r²SCAN predicts that orthorhombic V5Rh6Ge [Immm, orthorhombic] has a worst-axis resistivity scaling figure of merit ρ_0 × λ of 75.1 ×10⁻¹⁶ Ω m².

r²SCAN gives VMo14Cr [P4/mmm] a calculated band gap E_g of 0.00 eV.